Calculations on Pt$_{12}$Co$_2$Ni [I4/m] with SevenNet-l3i5 (machine-learned potential) yield an arithmetic mean of the Voigt and Reuss shear moduli of 75.74 GPa, a Hill-averaged Young's modulus of 206.9 GPa, an elastic modulus C$_{11}$ of 340.3 GPa, an elastic modulus C$_{12}$ of 202.6 GPa, an elastic modulus C$_{13}$ of 230.0 GPa and an elastic modulus C$_{33}$ of 310.1 GPa.
With PET-OMat-S (machine-learned potential), we obtain for rocksalt PbTe [Fm$\bar{3}$m] an arithmetic mean of the Voigt and Reuss shear moduli of 17.68 GPa, a Hill-averaged Young's modulus of 45.80 GPa, an elastic modulus C$_{11}$ of 90.25 GPa, an elastic modulus C$_{12}$ of 10.86 GPa, an elastic modulus C$_{44}$ of 9.57 GPa and a ν$_{VRH}$ of 0.295. In the lab, PbTe (Fm-3m) shows a shear modulus of 21.1 GPa (300 K, from measured sound speeds, ultrasonic pulse-echo), a Young's modulus of 58 GPa, a C11 of 107.2 GPa (single crystal, 298 K, adiabatic), a C12 of 7.64 GPa (altaite, 298 K), a C44 of 13.4 GPa (300 K) and a Poisson's ratio of 0.26.
With PET-MAD-S 1.6+D3(BJ) (machine-learned potential), we obtain for In$_3$GaAs$_2$Sb$_2$ [Amm2] an arithmetic mean of the Voigt and Reuss shear moduli of 24.25 GPa, a Hill-averaged Young's modulus of 62.91 GPa, a ν$_{VRH}$ of 0.297, a calculated Vickers hardness (empirical relation) of 3.662 GPa, a speed of sound (longitudinal, polycrystalline) of 3.854 km/s and a polycrystalline transverse sound velocity of 2.070 km/s.
Calculations on LiSiGeAs$_3$ [Cc] with r2SCAN meta-GGA yield an arithmetic mean of the Voigt and Reuss shear moduli of 28.62 GPa, a Hill-averaged Young's modulus of 72.74 GPa, an excess enthalpy over a mechanical mixture of Imm2 LiGe$_2$As$_3$ and Imm2 LiSi$_2$As$_3$ of -1.725 meV per atom, a ν$_{VRH}$ of 0.271, a speed of sound (longitudinal, polycrystalline) of 4.692 km/s and a polycrystalline transverse sound velocity of 2.630 km/s.
With PET-OMat-S (machine-learned potential), we obtain for Sc5Ru4Pt [P4/mmm] an arithmetic mean of the Voigt and Reuss shear moduli of 48.37 GPa, a Hill-averaged Young's modulus of 129.9 GPa, an elastic modulus C$_{11}$ of 215.6 GPa, an elastic modulus C$_{12}$ of 101.7 GPa, an elastic modulus C$_{13}$ of 96.42 GPa and an elastic modulus C$_{33}$ of 220.9 GPa.
With PET-OMat-S (machine-learned potential), we obtain for Au2In2SnBi [R3m] an arithmetic mean of the Voigt and Reuss shear moduli of 8.59 GPa, a Hill-averaged Young's modulus of 24.56 GPa, an elastic modulus C$_{11}$ of 69.74 GPa, an elastic modulus C$_{12}$ of 53.86 GPa, an elastic modulus C$_{13}$ of 49.90 GPa and an elastic modulus C$_{33}$ of 73.05 GPa.
With PET-MAD-S 1.6+D3(BJ) (machine-learned potential), we obtain for ZrSnTe4 [Cmc21] an arithmetic mean of the Voigt and Reuss shear moduli of 15.96 GPa, a Hill-averaged Young's modulus of 38.99 GPa and a ν$_{VRH}$ of 0.221.
With PET-MAD-S 1.6+D3(BJ) (machine-learned potential), we obtain for TaAt$_4$ [C2/m] an arithmetic mean of the Voigt and Reuss shear moduli of 6.35 GPa, a Hill-averaged Young's modulus of 16.35 GPa and a ν$_{VRH}$ of 0.288.
With MACE-MPA-0 (machine-learned potential), we obtain for Ti$_3$VRh$_4$ [I4/mmm] an arithmetic mean of the Voigt and Reuss shear moduli of 53.84 GPa, a Hill-averaged Young's modulus of 147.4 GPa, a maximum zone-centre vibrational frequency of the computational cell of 267.2 cm^-1, a ν$_{VRH}$ of 0.369, a speed of sound (longitudinal, polycrystalline) of 5.499 km/s and a polycrystalline transverse sound velocity of 2.502 km/s.
Calculations on Pd5Cu7 [C2/m] with PET-OMAD-S (machine-learned potential) yield an arithmetic mean of the Voigt and Reuss shear moduli of 50.18 GPa, a Hill-averaged Young's modulus of 137.0 GPa and a ν$_{VRH}$ of 0.365.
With PET-OMat-S (machine-learned potential), we obtain for Mn$_3$Fe$_4$Co$_2$Ni [Pmmm] an arithmetic mean of the Voigt and Reuss shear moduli of 64.70 GPa, a Hill-averaged Young's modulus of 149.3 GPa, a ν$_{VRH}$ of 0.154, a speed of sound (longitudinal, polycrystalline) of 4.370 km/s, a polycrystalline transverse sound velocity of 2.795 km/s and a Debye characteristic temperature from elastic data of 407.2 K.
Calculations on AgGa2AsSeS [C2221] with PET-OMat-S (machine-learned potential) yield an arithmetic mean of the Voigt and Reuss shear moduli of 24.19 GPa, a Hill-averaged Young's modulus of 63.27 GPa, a maximum zone-centre vibrational frequency of the computational cell of 300.3 cm^-1, an excess enthalpy over a mechanical mixture of I$\bar{4}$m2 AgGa$_2$AsSe$_2$ and I$\bar{4}$m2 AgGa$_2$AsS$_2$ of -1.296 meV per atom, a ν$_{VRH}$ of 0.308 and a speed of sound (longitudinal, polycrystalline) of 4.174 km/s.
With PET-OMat-S (machine-learned potential), we obtain for La$_4$Y$_6$PdPt$_3$ [P1] an arithmetic mean of the Voigt and Reuss shear moduli of 23.20 GPa, a Hill-averaged Young's modulus of 59.48 GPa, a maximum zone-centre vibrational frequency of the computational cell of 161.4 cm^-1, an excess enthalpy over a mechanical mixture of C2/m La$_2$Y$_3$Pt$_2$ and C2/m La$_2$Y$_3$Pd$_2$ of -0.781 meV per atom, a ν$_{VRH}$ of 0.282 and a speed of sound (longitudinal, polycrystalline) of 3.210 km/s.
With SevenNet-l3i5+D3(BJ) (machine-learned potential), we obtain for ZrSe5 [Cmcm] an arithmetic mean of the Voigt and Reuss shear moduli of 7.67 GPa, a Hill-averaged Young's modulus of 21.06 GPa and a ν$_{VRH}$ of 0.372.
With MACE-MPA-0+D3(BJ) (machine-learned potential), we obtain for HfZrSnS2Se4 [Cm] an arithmetic mean of the Voigt and Reuss shear moduli of 21.76 GPa, a Hill-averaged Young's modulus of 52.38 GPa, a maximum zone-centre vibrational frequency of the computational cell of 311.6 cm^-1, an excess enthalpy over a mechanical mixture of P3m1 Hf$_2$SnS$_2$Se$_4$ and P3m1 Zr$_2$SnS$_2$Se$_4$ of -0.535 meV per atom and a ν$_{VRH}$ of 0.204.
Calculations on half-Heusler ZrNiGe [F-43m] with MACE-MPA-0 (machine-learned potential) yield an arithmetic mean of the Voigt and Reuss shear moduli of 72.25 GPa, a Hill-averaged Young's modulus of 187.4 GPa, an elastic modulus C$_{11}$ of 238.9 GPa, an elastic modulus C$_{12}$ of 110.9 GPa, an elastic modulus C$_{44}$ of 78.35 GPa and a ν$_{VRH}$ of 0.297.
With MACE-MPA-0 (machine-learned potential), we obtain for Pd$_2$AuBi$_4$ [R$\bar{3}$m] an arithmetic mean of the Voigt and Reuss shear moduli of 15.58 GPa, a Hill-averaged Young's modulus of 43.09 GPa, an elastic modulus C$_{11}$ of 80.28 GPa, an elastic modulus C$_{12}$ of 55.43 GPa, an elastic modulus C$_{13}$ of 48.60 GPa and an elastic modulus C$_{33}$ of 86.96 GPa.
With PET-OMat-S (machine-learned potential), we obtain for CoPdPt$_3$Ni$_4$ [Fmm2] an arithmetic mean of the Voigt and Reuss shear moduli of 75.10 GPa, a Hill-averaged Young's modulus of 199.4 GPa, a maximum zone-centre vibrational frequency of the computational cell of 222.9 cm^-1, an excess enthalpy over a mechanical mixture of I4/mmm CoPt$_4$Ni$_4$ and I4/mmm CoPd$_4$Ni$_4$ of -3.869 meV per atom, a ν$_{VRH}$ of 0.328 and a speed of sound (longitudinal, polycrystalline) of 4.599 km/s.
Calculations on FePtCu$_2$ [P4mm] with EAM (force field) yield an arithmetic mean of the Voigt and Reuss shear moduli of 42.44 GPa, a Hill-averaged Young's modulus of 114.9 GPa, an elastic modulus C$_{11}$ of 197.6 GPa, an elastic modulus C$_{12}$ of 80.90 GPa, an elastic modulus C$_{13}$ of 122.1 GPa and an elastic modulus C$_{33}$ of 137.4 GPa.
Calculations on KFeO3 [R-3m] with PET-OMat-S (machine-learned potential) yield an arithmetic mean of the Voigt and Reuss shear moduli of 24.40 GPa, a Hill-averaged Young's modulus of 61.62 GPa, an elastic modulus C$_{11}$ of 99.83 GPa, an elastic modulus C$_{12}$ of 27.97 GPa, an elastic modulus C$_{13}$ of 22.37 GPa and an elastic modulus C$_{33}$ of 58.82 GPa.
Calculations on BaVRuO$_6$ [P312] with CHGNet 0.3.0 (machine-learned potential) (remark: not the ground state) yield an arithmetic mean of the Voigt and Reuss shear moduli of 24.20 GPa, a Hill-averaged Young's modulus of 65.21 GPa, an elastic modulus C$_{11}$ of 134.2 GPa, an elastic modulus C$_{12}$ of 75.38 GPa, an elastic modulus C$_{13}$ of 47.55 GPa and an elastic modulus C$_{33}$ of 75.20 GPa.
With SevenNet-l3i5 (machine-learned potential), we obtain for Al$_2$Si$_2$S$_5$O [Cm] an arithmetic mean of the Voigt and Reuss shear moduli of 39.54 GPa, a Hill-averaged Young's modulus of 98.87 GPa, a maximum zone-centre vibrational frequency of the computational cell of 660.8 cm^-1, an excess enthalpy over a mechanical mixture of P$\bar{3}$1m AlSiO$_3$ and P$\bar{3}$1m AlSiS$_3$ of 56.35 meV per atom, a ν$_{VRH}$ of 0.250 and a speed of sound (longitudinal, polycrystalline) of 6.677 km/s.
Calculations on Pd$_4$AgO$_8$ [C2/m] with MACE-MPA-0 (machine-learned potential) yield an arithmetic mean of the Voigt and Reuss shear moduli of 24.00 GPa, a Hill-averaged Young's modulus of 63.89 GPa, a ν$_{VRH}$ of 0.331, a speed of sound (longitudinal, polycrystalline) of 4.009 km/s, a polycrystalline transverse sound velocity of 2.014 km/s and a Debye characteristic temperature from elastic data of 277.1 K.
With PET-MAD-S 1.6+D3(BJ) (machine-learned potential), we obtain for Si3GeS8 [P1] an arithmetic mean of the Voigt and Reuss shear moduli of 10.97 GPa, a Hill-averaged Young's modulus of 27.39 GPa, a maximum zone-centre vibrational frequency of the computational cell of 583.6 cm^-1, an excess enthalpy over a mechanical mixture of P21/c SiS$_2$ and P21/c GeS$_2$ of 0.654 meV per atom and a ν$_{VRH}$ of 0.248.
Calculations on NiCu$_3$Al$_3$ [R3m] with SevenNet-0 (machine-learned potential) yield an arithmetic mean of the Voigt and Reuss shear moduli of 32.65 GPa, a Hill-averaged Young's modulus of 89.07 GPa, an elastic modulus C$_{11}$ of 140.3 GPa, an elastic modulus C$_{12}$ of 82.58 GPa, an elastic modulus C$_{13}$ of 83.43 GPa and an elastic modulus C$_{33}$ of 222.2 GPa.
With PET-MAD-S 1.6 (machine-learned potential), we obtain for B$_2$NP [R3m] an arithmetic mean of the Voigt and Reuss shear moduli of 163.9 GPa, a Hill-averaged Young's modulus of 396.0 GPa, an elastic modulus C$_{11}$ of 391.6 GPa, an elastic modulus C$_{12}$ of 149.4 GPa, an elastic modulus C$_{13}$ of 82.36 GPa and an elastic modulus C$_{33}$ of 648.0 GPa.
With DFT (PBEsol), we obtain for Sb$_2$Te$_2$SeS [P$\bar{1}$] an arithmetic mean of the Voigt and Reuss shear moduli of 11.64 GPa, a Hill-averaged Young's modulus of 29.76 GPa, a maximum zone-centre vibrational frequency of the computational cell of 303.9 cm^-1, an excess enthalpy over a mechanical mixture of C2/m SbTeSe and C2/m SbTeS of 2.256 meV per atom, a ν$_{VRH}$ of 0.279 and a speed of sound (longitudinal, polycrystalline) of 2.538 km/s.
With SevenNet-l3i5 (machine-learned potential), we obtain for Ga$_2$Al$_3$N$_4$P [I$\bar{4}$m2] (remark: doubtful: it relaxed to a cell whose proportions differ from the given one's by over 8%) an arithmetic mean of the Voigt and Reuss shear moduli of 59.97 GPa, a Hill-averaged Young's modulus of 157.9 GPa, an elastic modulus C$_{11}$ of 248.8 GPa, an elastic modulus C$_{12}$ of 57.94 GPa, an elastic modulus C$_{13}$ of 119.9 GPa and an elastic modulus C$_{33}$ of 200.4 GPa.
Calculations on Ti$_3$Cu$_4$Ge$_2$ [P$\bar{6}$2m] with MACE-MPA-0 (machine-learned potential) yield an arithmetic mean of the Voigt and Reuss shear moduli of 61.37 GPa, a Hill-averaged Young's modulus of 160.3 GPa, an elastic modulus C$_{11}$ of 210.3 GPa, an elastic modulus C$_{12}$ of 88.07 GPa, an elastic modulus C$_{13}$ of 113.5 GPa and an elastic modulus C$_{33}$ of 189.2 GPa.
Calculations on ZrRhPdAl [I$\bar{4}$m2] with PET-OMat-S (machine-learned potential) yield an arithmetic mean of the Voigt and Reuss shear moduli of 22.86 GPa, a Hill-averaged Young's modulus of 65.42 GPa, an elastic modulus C$_{11}$ of 156.9 GPa, an elastic modulus C$_{12}$ of 153.2 GPa, an elastic modulus C$_{13}$ of 155.6 GPa and an elastic modulus C$_{33}$ of 198.1 GPa.
Calculations on KNaCa2Br6 [R3] with PET-OMAD-S (machine-learned potential) yield an arithmetic mean of the Voigt and Reuss shear moduli of 9.68 GPa, a Hill-averaged Young's modulus of 25.28 GPa, an elastic modulus C$_{11}$ of 34.08 GPa, an elastic modulus C$_{12}$ of 19.00 GPa, an elastic modulus C$_{13}$ of 14.65 GPa and an elastic modulus C$_{33}$ of 31.65 GPa.
With rVV10, we obtain for Mg$_2$MnBr$_6$ [P$\bar{3}$1m] an arithmetic mean of the Voigt and Reuss shear moduli of 11.59 GPa, a Hill-averaged Young's modulus of 29.78 GPa, an elastic modulus C$_{11}$ of 58.10 GPa, an elastic modulus C$_{12}$ of 19.16 GPa, an elastic modulus C$_{13}$ of 10.26 GPa and an elastic modulus C$_{33}$ of 28.28 GPa.